Calculations on monoclinic Sr2CaPbS4 (P2/m) with r2SCAN shifted to the HSE06 gap+SOC yield a n∞ of 2.39, an ε_inf of 5.71, a n at 589 nm of 2.55, a Δn(λ → ∞) of 0.028, a birefringence (λ = 589 nm) of 0.041 and an Abbe number of 10. With r2SCAN shifted to the HSE06 gap, we obtain for orthorhombic Ca2Ta2O7 (Cmcm) a n∞ of 1.99, an ε_inf of 3.96, a n at 589 nm of 2.03, a Δn(λ → ∞) of 0.032, a birefringence (λ = 589 nm) of 0.035 and an Abbe number of 33. Calculations on triclinic CsTa2(P3O10)(PO4)2 (P-1) with r2SCAN shifted to the HSE06 gap yield a n∞ of 1.67, an ε_inf of 2.77, a n at 589 nm of 1.69, a Δn(λ → ∞) of 0.022, a birefringence (λ = 589 nm) of 0.024 and an Abbe number of 37. Experiment gives Ca3SiO5 (alite) a refractive index of 1.718 (at 589 nm). Experiment gives Ca3SiO5 (phase not stated) a size of the birefringence of 0.009. Calculations on Ca3SiO5 (P63mc) with r2SCAN shifted to the HSE06 gap yield a n∞ of 1.71, an ε_inf of 2.93, a n at 589 nm of 1.73, a Δn(λ → ∞) of 0.003, a birefringence (λ = 589 nm) of 0.003 and an Abbe number of 52. Calculations on rhombohedral YSiO (R-3m) with r2SCAN shifted to the HSE06 gap yield a n∞ of 3.00, an ε_inf of 8.97, a n at 589 nm of 3.60, a Δn(λ → ∞) of 0.234, a birefringence (λ = 589 nm) of 0.621 and a photon energy hν at the 1 per micron onset of direct absorption of 1.73 eV. With r2SCAN+rVV10 shifted to the HSE06 gap, we obtain for hexagonal YHAt2 (P6_3/mmc) a n∞ of 2.48, an ε_inf of 6.16, a n at 589 nm of 2.64, a Δn(λ → ∞) of 0.001, a birefringence (λ = 589 nm) of 0.016 and an Abbe number of 12. With r2SCAN shifted to the HSE06 gap, we obtain for Ba(SeH)F (Amm2) a n∞ of 1.87, an ε_inf of 3.49, a n at 589 nm of 1.92, a Δn(λ → ∞) of 0.019, a birefringence (λ = 589 nm) of 0.028 and an Abbe number of 25. Calculations on InAl(BO3)2 (R-3) with r2SCAN shifted to the HSE06 gap yield a n∞ of 1.76, an ε_inf of 3.10, a n at 589 nm of 1.78, a Δn(λ → ∞) of 0.070, a birefringence (λ = 589 nm) of 0.073 and an Abbe number of 67. Calculations on cubic Rb4CdNp3O12 (Im-3m) with r2SCAN shifted to the HSE06 gap yield a n∞ of 2.07, an ε_inf of 4.30, a n at 589 nm of 2.14, an Abbe number of 21, a photon energy hν at the 1 per micron onset of direct absorption of 4.08 eV and a computed energy difference ΔE (absorption onset minus band gap) of 0.69 eV. Calculations on triclinic K2MoCl4F2 (P-1) with r2SCAN+U shifted to the HSE06 gap yield a n∞ of 1.79, an ε_inf of 3.20, a n at 589 nm of 1.84, a Δn(λ → ∞) of 0.191, a birefringence (λ = 589 nm) of 0.162 and a photon energy hν at the 1 per micron onset of direct absorption of 1.99 eV. Calculations on C12H14Cl4N4O2Pt (P-1) with r2SCAN+rVV10 shifted to the HSE06 gap yield a n∞ of 1.87, an ε_inf of 3.51, a n at 589 nm of 1.96, a Δn(λ → ∞) of 0.340, a birefringence (λ = 589 nm) of 0.382 and an Abbe number of 9.3. With r2SCAN+rVV10 shifted to the HSE06 gap, we obtain for monoclinic Cs2SnI4Br2 (C2/m) a n∞ of 2.08, an ε_inf of 4.32, a n at 589 nm of 2.20, a Δn(λ → ∞) of 0.123, a birefringence (λ = 589 nm) of 0.145 and a photon energy hν at the 1 per micron onset of direct absorption of 1.60 eV. With r2SCAN+rVV10 shifted to the HSE06 gap, we obtain for monoclinic Cs2Sc2ZrSe6 (C2/m) a n∞ of 2.48, an ε_inf of 6.15, a n at 589 nm of 2.80, a Δn(λ → ∞) of 0.232, a birefringence (λ = 589 nm) of 0.442 and a photon energy hν at the 1 per micron onset of direct absorption of 2.56 eV. Calculations on monoclinic Tl2Dy2NpS6 (C2/m) with r2SCAN+rVV10 shifted to the HSE06 gap yield a n∞ of 2.43, an ε_inf of 5.88, a n at 589 nm of 2.59, a Δn(λ → ∞) of 0.058, a birefringence (λ = 589 nm) of 0.097 and a photon energy hν at the 1 per micron onset of direct absorption of 2.64 eV. With r2SCAN shifted to the HSE06 gap+SOC, we obtain for In2PoSe2 (I41md) a n∞ of 2.68, an ε_inf of 7.17, a n at 589 nm of 3.06, a Δn(λ → ∞) of 0.024, a birefringence (λ = 589 nm) of 0.053 and a photon energy hν at the 1 per micron onset of direct absorption of 1.54 eV. With r2SCAN+rVV10 shifted to the HSE06 gap, we obtain for triclinic C13H12F3IN2 (P-1) a n∞ of 1.78, an ε_inf of 3.18, a n at 589 nm of 1.83, a Δn(λ → ∞) of 0.386, a birefringence (λ = 589 nm) of 0.441 and an Abbe number of 22. Calculations on monoclinic C15H13F (Cc) with r2SCAN+rVV10 shifted to the HSE06 gap yield a n∞ of 1.80, an ε_inf of 3.24, a n at 589 nm of 1.86, a Δn(λ → ∞) of 0.165, a birefringence (λ = 589 nm) of 0.202 and an Abbe number of 19. With r2SCAN+rVV10 shifted to the HSE06 gap, we obtain for C3H4N4 (P-1) a n∞ of 1.81, an ε_inf of 3.27, a n at 589 nm of 1.86, a Δn(λ → ∞) of 0.532, a birefringence (λ = 589 nm) of 0.585 and an Abbe number of 19. Calculations on trigonal PbSnTeO6 (P-31c) with r2SCAN shifted to the HSE06 gap yield a n∞ of 1.99, an ε_inf of 3.97, a n at 589 nm of 2.05, a Δn(λ → ∞) of 0.004, a birefringence (λ = 589 nm) of 0.005 and an Abbe number of 24. Calculations on NaLiRuCl6 (P-31c) with r2SCAN shifted to the HSE06 gap yield a n∞ of 2.04, an ε_inf of 4.15, a n at 589 nm of 1.90, a Δn(λ → ∞) of 0.075, a birefringence (λ = 589 nm) of 0.496 and a photon energy hν at the 1 per micron onset of direct absorption of 1.79 eV. Calculations on RbK4Np3O12 (Im-3m) with r2SCAN shifted to the HSE06 gap yield a n∞ of 1.92, an ε_inf of 3.70, a n at 589 nm of 1.98, an Abbe number of 22, a photon energy hν at the 1 per micron onset of direct absorption of 3.97 eV and a computed energy difference ΔE (absorption onset minus band gap) of 1.11 eV. Calculations on orthorhombic KGe3AsP2 (Pmc2_1) with r2SCAN+rVV10 shifted to the HSE06 gap yield a n∞ of 2.97, an ε_inf of 8.83, a n at 589 nm of 3.48, a Δn(λ → ∞) of 0.286, a birefringence (λ = 589 nm) of 0.520 and a photon energy hν at the 1 per micron onset of direct absorption of 2.04 eV. With r2SCAN+rVV10 shifted to the HSE06 gap, we obtain for orthorhombic NpTeCl (Pmmn) a n∞ of 2.40, an ε_inf of 5.75, a n at 589 nm of 2.75, a Δn(λ → ∞) of 0.410, a birefringence (λ = 589 nm) of 0.634 and a photon energy hν at the 1 per micron onset of direct absorption of 2.17 eV. With r2SCAN shifted to the HSE06 gap+SOC, we obtain for B2 CaTe a n∞ of 2.87, an ε_inf of 8.25, a n at 589 nm of 3.44, a photon energy hν at the 1 per micron onset of direct absorption of 1.84 eV, a computed energy difference ΔE (absorption onset minus band gap) of 1.48 eV and a photon energy hν at the 10 per micron onset of direct absorption of 2.29 eV.